Within DFT-PBE, a neutral C vacancy (site 4 of 5) in SnSi4C5 (space group P3m1) (30-atom cell, from the pure elements) is found to have a formation energy of 4.23 eV. Within DFT (LDA), a (11-20) slab of GaIn2Sb3 (space group P3m1, No. 156) (9.0 Å slab) (remark: doubtful: it includes the strain energy of another functional's geometry) is found to have a surface energy per unit area of 0.55 J m⁻². A 2D slab of monoclinic As2Se3 (layer number N = 1) was studied in PBE+D3, where its IP equals 5.15 eV. A (001) slab of VTa2C3 (space group Immm, No. 71) (14.0 Å slab) was studied in DFT-PBE, where its mean nearest-neighbour (NN) spacing equals 2.135 Å, its film thickness (nucleus to nucleus) equals 12.35 Å and its shortest nearest-neighbor distance equals 2.067 Å. A (100) slab of ordered NiGe0.5Si0.5 (space group Pmn2_1, No. 31) (6.7 Å slab) was studied in DFT-PBEsol, where its density of states within about 0.2 eV of the Fermi energy equals 0.438 states/eV per atom. TiFe2PbO6 (space group R3, No. 146) was studied in DFT-PBEsol, where its cell length a equals 5.256 Å and its lattice parameter c equals 14.03 Å. Within DFT (LDA), a neutral As-on-Ge antisite in BeGePAs (space group R3m) (28-atom cell, from the pure elements) (remark: doubtful: it includes the strain energy of another functional's geometry) is found to have a formation energy of 1.02 eV. A (001) slab of naquite (FeSi) (4.4 Å slab) was studied in DFT-r2SCAN (remark: doubtful: it includes the strain energy of another functional's geometry), where its surface energy per unit area equals 1.99 J m⁻². TaNbAsP (space group Imm2) was studied in PET-OMat-S (machine-learned potential), where its lowest q = 0 optical phonon frequency ν_opt (minus sign if imaginary) equals 134.2 cm-1. Within MACE-MPA-0 (machine-learned potential), Ga2Zr3 (space group P4/mbm, No. 127) is found to have a formation energy from the elements of -0.55 eV atom⁻¹. Within DFT-HSE06, a neutral zinc vacancy (V_Zn) (site 3 of 3) in ordered Mg0.25Zn0.75O (space group P3m1, No. 156) (supercell of 32 atoms) is found to have a total spin moment ms of the cell of 2 μB and a largest local spin magnetic moment μ_spin of 0.458 μB. Within DFT-PBE, a selenium dopant on an arsenic site (Se_As) in WZ AlAs (1 out of 18) (remark: doubtful) is found to have a total spin moment ms of the cell of 0.370 μB and a largest local spin magnetic moment μ_spin of 0.008 μB. A neutral S vacancy (next to 1 Mg and 3 Zn) in Mg2Zn2S3Se (space group P3m1) (32-atom cell, from the pure elements) was studied in PBEsol+D3(BJ) (remark: doubtful: it includes the strain energy of another functional's geometry), where its formation energy equals 4.34 eV. The (110) surface of TaP (space group I41md) (3.5 Å film) was studied in DFT-PBE (remark: doubtful: it includes the strain energy of another functional's geometry), where its surface energy per unit area equals 2.18 J m⁻². A (010) slab of SnPbTe2 (space group C2/m, No. 12) (6.9 Å slab) was studied in MACE-MPA-0 (machine-learned potential), where its surface energy per unit area equals 0.36 J m⁻². Ni3PtSi4 (space group Pm, No. 6) was studied in PET-OMat-S (machine-learned potential), where its formation energy from the elements equals -0.51 eV atom⁻¹.